Computed values

Compound  System  Functional  Remark  Final-state energy on the reaction path, measured from the unreacted neutral site and isolated H2 [eV]
an O vacancy near the interface of amorphous Al2O3 on SnO(001)  2.7 Å into the amorphous Al2O3 from interface 1, total charge 0, reaction: the O vacancy + H2 → 2 H on its cations  HSE06+D3(BJ)  one path at one site in one model; the products have a lower arrangement; not checked against measurements  -1.19
O vacancy in the vicinity of the a-SiO2/a-HfO2 interface (model no. 2)  0.3 Å into the amorphous HfO2 from interface 1, total charge 0, reaction: the O vacancy + H2 → 2 H on its cations  RPBE  one path at one site in one model; the H2 is bound to the site; may include a change elsewhere in the stack; not checked against measurements  0.24